Mg2ScTaO6 (space group R3), Zr substituting for Sc, 1 in 4 / r2SCAN / M_tot per cell 1 Bohr magnetons / maximum site-projected spin moment 0.119 Bohr magnetons